First-principles data

[r²SCAN+rVV10] Cs3LaI6 (P42/m, No. 84): shear modulus = 6.5 GPa, Young's modulus = 16.8 GPa, Poisson ratio = 0.28, density = 4.49 g/cm³, hydrostatic bulk modulus = 12.8 GPa, universal anisotropy index = 0.10
[r²SCAN+rVV10] Th7Te12 (P-6): shear modulus = 34.0 GPa, Young's modulus = 88.6 GPa, Poisson ratio = 0.30, density = 8.86 g/cm³, hydrostatic bulk modulus = 75.2 GPa, universal anisotropy index = 0.48
[DFT-r2SCAN] ScPd9In2 (P4/mmm, No. 123): shear modulus = 47.6 GPa, Young's modulus = 130 GPa, Poisson ratio = 0.36, density = 10.7 g/cm³, hydrostatic bulk modulus = 160 GPa, universal anisotropy index = 1.9
[DFT-r2SCAN] HfZr2IrAu2Al3 (Amm2, No. 38): shear modulus = 75.5 GPa, Young's modulus = 195 GPa, Poisson ratio = 0.29, density = 10.5 g/cm³, hydrostatic bulk modulus = 156 GPa, universal anisotropy index = 0.35